First-principles data

| crystal | symmetry | theory | result |
|---|---|---|---|
| tetragonal CaPt2Zn4 | P42/mnm | r²SCAN | interband ε2 (0.5 eV) 27; interband ε2 (0.75 eV) 31; interband ε2 (1 eV) 37; interband ε2 (1.25 eV) 21; interband ε2 (1.5 eV) 16; interband ε2 (2 eV) 17 |
| orthorhombic CaCo2GeC | Cmcm | r²SCAN | interband ε2 (3 eV) 13; interband ε2 (5 eV) 5.9 |